- WRu2 (C2/m): r2SCAN meta-GGA interband ε2 (0.5 eV) 78, interband ε2 (0.75 eV) 76, interband ε2 (1 eV) 62, interband ε2 (1.25 eV) 53, interband ε2 (1.5 eV) 47, interband ε2 (2 eV) 43
- Sr2Ir3Al9 (Cmcm): r2SCAN meta-GGA interband ε2 (0.5 eV) 29, interband ε2 (0.75 eV) 24, interband ε2 (1 eV) 24, interband ε2 (1.25 eV) 18, interband ε2 (1.5 eV) 13, interband ε2 (2 eV) 13
- monoclinic GaSc$_2$Sn (P2$_1$/m): r2SCAN meta-GGA interband ε2 (0.5 eV) 32, interband ε2 (0.75 eV) 30, interband ε2 (1 eV) 18, interband ε2 (1.25 eV) 14, interband ε2 (1.5 eV) 14, interband ε2 (2 eV) 15
- tetragonal GaGeRh$_2$Sr (P4/nmm): r2SCAN meta-GGA interband ε2 (0.5 eV) 43, interband ε2 (0.75 eV) 62, interband ε2 (1 eV) 37, interband ε2 (1.25 eV) 25, interband ε2 (1.5 eV) 22, interband ε2 (2 eV) 15
- orthorhombic Ba$_3$In$_{11}$ (Immm): r2SCAN meta-GGA interband ε2 (0.5 eV) 90, interband ε2 (0.75 eV) 52, interband ε2 (1 eV) 39, interband ε2 (1.25 eV) 32, interband ε2 (1.5 eV) 28, interband ε2 (2 eV) 23
- tetragonal Ca$_2$Pd$_2$Sc (P4/mbm): r2SCAN meta-GGA interband ε2 (0.5 eV) 63, interband ε2 (0.75 eV) 37, interband ε2 (1 eV) 41, interband ε2 (1.25 eV) 26, interband ε2 (1.5 eV) 18, interband ε2 (2 eV) 12
- Ca3Au9Al2 (Immm): r2SCAN meta-GGA interband ε2 (0.5 eV) 95, interband ε2 (0.75 eV) 66, interband ε2 (1 eV) 42, interband ε2 (1.25 eV) 28, interband ε2 (1.5 eV) 19, interband ε2 (2 eV) 14
- Sr2Cu3Zn5 (P-4m2): r2SCAN meta-GGA interband ε2 (3 eV) 6.8, interband ε2 (5 eV) 4.0
- YFe2Al2B (P4/mmm): r2SCAN meta-GGA interband ε2 (3 eV) 9.8, interband ε2 (5 eV) 9.4
- tetragonal Nb$_8$Pd (I4/mmm): r2SCAN meta-GGA interband ε2 (3 eV) 17, interband ε2 (5 eV) 15
- monoclinic CuNb$_2$Te$_4$ (Pm): r2SCAN meta-GGA interband ε2 (0.5 eV) 26, interband ε2 (0.75 eV) 21, interband ε2 (1 eV) 19, interband ε2 (1.25 eV) 10, interband ε2 (1.5 eV) 7.6, interband ε2 (2 eV) 8.1
- K2SrInAs2 (Pmc21): r2SCAN+rVV10 interband ε2 (0.5 eV) 2.1, interband ε2 (0.75 eV) 2.5, interband ε2 (1 eV) 2.9, interband ε2 (1.25 eV) 5.7, interband ε2 (1.5 eV) 3.6, interband ε2 (2 eV) 4.4
- Sc6RhTe2 (P-62m): r2SCAN meta-GGA interband ε2 (3 eV) 12, interband ε2 (5 eV) 7.2
- rhombohedral Ca$_4$InZn$_2$ (R$\bar{3}$m): r2SCAN meta-GGA interband ε2 (0.5 eV) 63, interband ε2 (0.75 eV) 52, interband ε2 (1 eV) 50, interband ε2 (1.25 eV) 24, interband ε2 (1.5 eV) 17, interband ε2 (2 eV) 7.8
- tetragonal Hf$_2$Pt$_3$ (I4/mmm): r2SCAN meta-GGA interband ε2 (3 eV) 12, interband ε2 (5 eV) 17
- rhombohedral CaCuNiZn (R3m): r2SCAN meta-GGA interband ε2 (3 eV) 6.0, interband ε2 (5 eV) 3.3